Q: What does r2SCAN meta-GGA give for Y3PSb2 (No. 164)?
A: The formation energy per atom is -1.54 eV/atom.

Q: What does r2SCAN meta-GGA give for TaCo (No. 11)?
A: The bulk modulus is 248 GPa.

Q: What does vdW-DF2 give for PbHgTe2 (Amm2)?
A: The computed E_g is 0.00 eV.

Q: What does r2SCAN meta-GGA give for MoNiAg2Al6 (No. 38)?
A: The density ρ is 5.930 g/cm3, the average nearest-neighbor distance ⟨d_NN⟩ is 2.590 Å, the a-axis length is 4.481 Å, the cell length b is 4.450 Å, the lattice parameter c is 14.95 Å and the mean Mo-site bond distance (CN = 14) is 2.866 Å.